compound & system & method & remark & result \\
\hline
dissociation of adsorbed COOH into adsorbed COH and O on Ru(0001) & - & r²SCAN+rVV10//rev-vdW-DF2 & not checked against measurements & ΔEr (each adsorbed species calculated separately) -0.88 eV \\
loss of the CH3CH(CH3)O ligand from Ti(CH3CH(CH3)O)* to give Ti* + CH3CH(CH3)O* on the Al termination of Al3Ti(110) & - & optB88-vdW//rev-vdW-DF2 & this method puts whole depositions too far uphill & ΔEr (each adsorbed species calculated separately) 0.62 eV \\
bare (110) face of tungsten & reaction [C2H3O2]* + Mo(MeCp)(CO)2(NO) → [C2H3O2]Mo(MeCp)(CO)(NO)* + CO (Mo(MeCp)(CO)2(NO) = dicarbonyl(methylcyclopentadienyl)(nitrosyl)molybdenum) at a full inhibitor layer of acetic acid (bound by AcOH → C2H3O2* + ½ H2; 7.4 per nm²), less one molecule per cell,, 1.48 nm² supercell & rev-vdW-DF2//r²SCAN+rVV10 & not checked against measurements & adsorbed-product state energy with respect to the isolated reactants 1.44 eV; overall energy change of reaction from isolated reactants to isolated products 1.54 eV \\
amorphous Si3N4 with 4.3×10¹⁴ cm⁻² NH2 and 4.3×10¹⁴ cm⁻² NH & reaction Ru(tmm)(CO)3 → Ru(tmm)(CO)2* + CO (Ru(tmm)(CO)3 = tricarbonyl(trimethylenemethane)ruthenium) at a full inhibitor layer of CF3COOH (bound by CF3COOH + NH2* → C2O2F3* + NH3; 3.4 per nm²), less one molecule per cell,, 1.16 nm² supercell & optB88-vdW//r²SCAN+rVV10 & not checked against measurements; its edge-sharing tetrahedra may be unusually reactive; one patch of a glass that a learned potential made; the slab has a lower form & adsorbed-product state energy with respect to the isolated reactants 0.38 eV; overall energy change of reaction from isolated reactants to isolated products 0.59 eV \\
the reaction H2O* + I* → HI* + OH* on Al-terminated θ-CuAl2(001) & - & r²SCAN+rVV10//rev-vdW-DF2 & not checked against measurements & ΔEr (each adsorbed species calculated separately) 0.53 eV \\
Pt(111), with a quarter layer of O in fcc hollows (2×2) & reaction RuCp2 → C10H9Ru* + H* (dissociative adsorption), 1.07 nm² surface cell & rev-vdW-DF2//r²SCAN+rVV10 & not checked against measurements; its electronic state is in doubt & ΔE_rxn from the separated reactants to the product -0.88 eV; E(product, best site found) − E(separated reactants) -1.31 eV \\
loss of one H atom from adsorbed SiHOCH(CH3)2 to the surface, forming SiOCH(CH3)2* and H*, on Si-terminated TiSi2 (C54) (111) & - & rev-vdW-DF2 & not checked against measurements & ΔEr (each adsorbed species calculated separately) 0.10 eV \\
Si(001)-(2×1):H surface, apart from the reacting sites & reaction B2H6(g) → BH3* + BH3(g) (dissociative adsorption; one BH3 stays on the C atom) at the two atoms of one dimer (bare Si and bare C), 2.36 nm² surface cell & RPBE//r²SCAN+rVV10 & not checked against measurements; other bonds change too & reaction energy after desorption of the gaseous product, relative to the separated reactants -0.18 eV \\
MoCl* + H* → Mo* + HCl* on Mo(321) & - & rev-vdW-DF2 & this method puts whole depositions too far uphill & ΔEr (each adsorbed species calculated separately) 2.70 eV \\
the reaction CH3C(CH)NC(CH3)NC(CH2)CH2* + O* → CH3C(C)NC(CH3)NC(CH2)CH2* + OH* on Cu(111) & - & r²SCAN+rVV10//rev-vdW-DF2 & not checked against measurements & ΔEr (each adsorbed species calculated separately) 0.40 eV \\
wz-CoO(0001) with 5.7 bridging OH nm⁻², as a model of the native oxide on cobalt & reaction HfCl4 → HfCl3* + Cl* at a full inhibitor layer of acetic acid (bound by AcOH + OH* → C2H3O2* + H2O; 5.7 per nm²), 1.40 nm² supercell & optB88-vdW//r²SCAN+rVV10 & not checked against measurements; in the adsorbed product the ligand only bridges to the surface; this method nearly closes the oxide's gap & adsorbed-product state energy with respect to the isolated reactants 0.50 eV \\
H2* + F* → HF* + H* step on the Si-terminated (110) facet of Mo3Si & - & r²SCAN+rVV10//rev-vdW-DF2 & not checked against measurements & ΔEr (each adsorbed species calculated separately) 1.24 eV \\
bare (0001) face of cobalt & reaction Ru(tmm)(CO)3 → Ru(tmm)(CO)2* + CO* (Ru(tmm)(CO)3 = tricarbonyl(trimethylenemethane)ruthenium) at a full inhibitor layer of acetylacetone (enol) (bound by Hacac → C5H7O2* + ½ H2; 2.7 per nm²), less one molecule per cell,, 1.47 nm² supercell & rev-vdW-DF2//r²SCAN+rVV10 & not checked against measurements & adsorbed-product state energy with respect to the isolated reactants -1.75 eV \\
the reaction Rh(C2H4)(Cp)* → Rh(C2H4)* + (Cp)* on Al/Rh-terminated RhAl(110) & - & rev-vdW-DF2 & this method puts whole depositions too far uphill & ΔEr (each adsorbed species calculated separately) 0.07 eV \\
reaction CHC* → CH* + C* on Ni/Si-terminated NiSi(010) (axes b < a < c) & - & rev-vdW-DF2 & not checked against measurements & ΔEr (each adsorbed species calculated separately) -0.16 eV \\
reaction Al(EtCp)* → Al* + (EtCp)* on Al/Ni-terminated NiAl(110) & - & rev-vdW-DF2 & this method puts whole depositions too far uphill & ΔEr (each adsorbed species calculated separately) 1.31 eV \\
SiCl3F(ads) → SiCl2F(ads) + Cl(ads) on Si-terminated PtSi(011) (axes b < a < c) & - & r²SCAN+rVV10//rev-vdW-DF2 & not checked against measurements & ΔEr (each adsorbed species calculated separately) -1.62 eV \\
bond cleavage in CO2* forming CO* + O* on Si-terminated tetragonal MoSi2(112) after preadsorption of 12.1 O atoms nm⁻² & surface cell area 1.24 nm² & optB88-vdW//rev-vdW-DF2 & not checked against measurements; the surface itself rearranges; the layer rearranges into a higher form than its reference, and a lower one may exist; the layer has a lower arrangement that the search missed; may include a further rebuilding of the surface & ΔEr (each adsorbed species calculated separately) -0.29 eV \\
fragmentation of adsorbed Ru(C2H4)Cl(CO)3 into RuCl(CO)3 and C2H4 adspecies on Al-terminated RuAl(100) & - & optB88-vdW//rev-vdW-DF2 & this method puts whole depositions too far uphill & ΔEr (each adsorbed species calculated separately) -0.64 eV \\
(101) face of α-cristobalite (SiO2) bearing 4.9 single silanol groups per square nanometer & reaction OH* + BuSH → SBu* + H2O (BuSH = butanethiol), 1.63 nm² supercell & rev-vdW-DF2//r²SCAN+rVV10 & not checked against measurements & overall energy change of reaction from isolated reactants to isolated products 0.27 eV \\
amorphous HfO2 film surface with an areal OH density of 6.7/nm² & reaction O-H* + MoO2Cl2 → O-MoO2Cl* + HCl at a full inhibitor layer of trimethoxy(propyl)silane (bound by Si(nPr)(OMe)3 + H* → SiC5H13O2* + CH4O; 2.5 per nm²), less one molecule per cell,, 1.19 nm² supercell & r²SCAN+rVV10 & not checked against measurements; one patch of a glass that a learned potential made & adsorbed-product state energy with respect to the isolated reactants -1.07 eV \\
NiO (100) surface, no adsorbates & etch step *OH + *OH → *O + H2O(g) (H2O forming from OH and a neighbouring OH; once the site has reacted with 2 HCl), 1.38 nm² surface cell & rev-vdW-DF2//r²SCAN+rVV10 & not checked against measurements; no Hubbard U; the initial surface may have a lower form & reaction energy to the separated products 0.77 eV; reaction energy excluding product desorption 0.80 eV \\
the reaction BHCl* → BH* + Cl* on Rh(211) & - & optB88-vdW//rev-vdW-DF2 & not checked against measurements & ΔEr (each adsorbed species calculated separately) -0.69 eV \\
CoH(PF2)(a) → Co(PF2)(a) + H(a) on CoAl(110)-Al/Co & - & optB88-vdW//rev-vdW-DF2 & this method puts whole depositions too far uphill & ΔEr (each adsorbed species calculated separately) -0.04 eV \\